r2SCAN+rVV10 predicts that a surface Zr atom (bonded to 6 O, and to Cl of the adsorbate; 1.0 Å below the adsorbate-free surface's top heavy atom; one of 2 alike) beside intact adsorbed MoO2Cl2 on clean m-ZrO$_2$($\bar{1}$11) (surface coverage 0.75 nm⁻²) (remark: at best metastable, as a reacted form is lower) has a shortest bond length Zr-O of 2.04 Å, a longest bond length Zr-O of 2.42 Å and a bond length Zr-Cl (to the adsorbate) of 2.60 Å.